Simulation summary

rev-vdW-DF2//r2SCAN+rVV10 run on a-SiO₂ (4.1 OH/nm²), tetrakis(dimethylamido)titanium adsorbed on a full inhibitor layer of bis(dimethylamino)dimethylsilane (bound by SiMe2(NMe2)2 + H* → SiC4H12N* + C2H7N; 2.1 per nm²), less one molecule per cell,, 1.45 nm² surface unit cell (remark: not checked against measurements; one patch of a glass that a learned potential made; the reference layer relaxed to a lower form; the slab has a lower form) finished: molecular adsorption energy, E(surface + molecule) − E(surface) − E(molecule) = -0.65 eV